{"formula": "Sc8Ge2N2Se3S", "sg": "C2/m", "xc": "BEEF-vdW", "formation energy [eV/atom]": -1.36}
{"formula": "Mn2SbBi", "sg": "R-3m", "xc": "r2SCAN", "density of states N(E) averaged over approximately E_F ± 0.2 eV [states/eV per atom]": 0.280, "⟨v_F⟩ [10⁵ m/s]": 9.034, "DOS spin polarization near E_F [%]": 67.90, "Hill shear modulus [GPa]": 25.19, "VRH Young's modulus [GPa]": 66.40, "elastic stiffness coefficient c11 [GPa]": 93.67}
{"formula": "Sr2Se3", "sg": "P-1", "xc": "r2SCAN", "lowest q = 0 optical phonon frequency ν_opt (minus sign if imaginary) [cm^-1]": 53.27, "direction-averaged optical dielectric constant": 6.678, "static refractive index n(0) averaged over directions": 2.584}
{"formula": "L12 PtNi3", "case": "no spin", "xc": "PBEsol", "density of states N(E) averaged over approximately E_F ± 0.4 eV [states/eV per atom]": 2.043, "E − E(FM start) [meV per Ni atom]": 40.06}
{"formula": "HgO", "sg": "Pm-3m", "case": "on the lattice of CdO", "xc": "WC", "density of states N(E) averaged over approximately E_F ± 0.2 eV [states/eV per atom]": 0.459, "⟨v_F⟩ [10⁵ m/s]": 2.030}
{"formula": "Ti2Zr2O", "sg": "P4/mmm", "xc": "PBEsol", "lowest q = 0 optical phonon frequency ν_opt (minus sign if imaginary) [cm^-1]": 122.8}
{"formula": "ZrTiCo2", "sg": "Fm-3m", "case": "-0.8% biaxial strain in the (111) plane", "xc": "EAM (force field)", "ΔE vs. the undeformed cell [meV atom⁻¹]": 1.621, "avg. in-plane stress (+ = tension) [GPa]": -2.175}
{"formula": "Ba2HfO4", "sg": "I4/mmm", "xc": "BEEF-vdW", "Hill shear modulus [GPa]": 59.18, "VRH Young's modulus [GPa]": 150.1, "elastic stiffness coefficient c11 [GPa]": 218.7, "elastic stiffness coefficient c12 [GPa]": 54.33, "elastic stiffness coefficient c13 [GPa]": 62.24}
{"formula": "ZnGaAlS4", "sg": "I-4", "case": "at 0.5 GPa", "xc": "LDA", "electron band mass [m0]": 0.28}
{"formula": "Ag2CdSnTeS2Se", "sg": "Cm", "case": "-1.2% uniaxial strain along [010]", "xc": "PBEsol", "ΔE vs. the undeformed cell [meV atom⁻¹]": 0.530, "uniaxial tensile stress (negative in compression) [GPa]": -0.494}
{"formula": "Mn2PtPdNi2", "sg": "P4/mmm", "case": "at 2 GPa", "xc": "PBEsol+SOC", "net magnetic moment μ [μ_B/atom]": 1.49}
{"formula": "Ru4ZnGa5", "sg": "P4/mmm", "xc": "r2SCAN", "volume per atom [Å³ per atom]": 13.7}
{"formula": "BeCuGaS3", "sg": "Cc", "xc": "MACE-MPA-0+D3(BJ) (machine-learned potential)", "remark": "without LO-TO splitting", "highest-frequency Γ mode without LO–TO splitting [cm^-1]": 545}
{"formula": "BeCu2I4", "sg": "I-42m", "xc": "PBEsol", "Debye temperature (elastic) [K]": 176.0}
{"formula": "Bi5Sb3O14", "sg": "P-1", "xc": "r²SCAN0", "calculated band gap [eV]": 3.04}
{"formula": "BeZnHgSe3", "sg": "Cm", "xc": "r2SCAN", "harmonic mean of the directional hole effective masses [m0]": 0.305}